Crystal & Symmetry & System & Functional & Remark & Result \\
\hline
Ga8Bi4As3Sb & P3m1 & - & MS0 & doubtful: it includes the strain energy of another functional's geometry & heat of formation -0.06 eV atom⁻¹ \\
MgCoCl3I & P1 & - & PET-OMat-S (machine-learned potential) & - & minimum optical phonon frequency ω_min at the Γ point (imaginary modes negative) 35.53 cm⁻¹ \\
Ca2Ni3As & R-3m & +3.6% shear, axes [0001] and [11-20] & PBEsol+DMFT & - & computed electronic band gap 0.00 eV \\
CoGaB2O6 & R-3 & ferromagnetically ordered & HSE06 & - & computed electronic band gap 2.42 eV \\